CdHg4Te5 [Imm2] by TPSS (remark: doubtful: it includes the strain energy of another functional's geometry) → formation energy -0.2 eV per atom
Ba2Mg2P2O [I4/mmm] by HSE → volume 22 Å³ per atom